First-principles data

- short-circuited Pt/o-Hf0.5Zr0.5O2/Pt heterostructure (polar Pca2_1 phase, all layers (111)-oriented), 6 cation planes thick, ordered alloy, fcc Pt strained to fit the film, abrupt single-domain model, polarization counted from cubic fluorite, with 1/2 O removed and 1/2 N added for each outermost cation at its top interface, polarized toward the top interface, at the interface that the polarization points away from: r2SCAN+rVV10 (remark: not checked against measurements; an electrode reconstructed) areal density of contacts from the film's O to the electrode's Pt 6.6 per nm², shortest length of contacts from the film's O to the electrode's Pt 2.01 Å, mean length of contacts from the film's O to the electrode's Pt 2.11 Å, areal density of contacts from the film's Hf to the electrode's Pt 15.5 per nm², shortest length of contacts from the film's Hf to the electrode's Pt 3.03 Å, mean length of contacts from the film's Hf to the electrode's Pt 3.49 Å